Simulation summary

Compound  Symmetry  Theory  Real part of the dielectric function at 633 nm  Im(ε) at 633 nm
RhAl8 intermetallic  I4/mmm  DFT (r2SCAN)  -24  30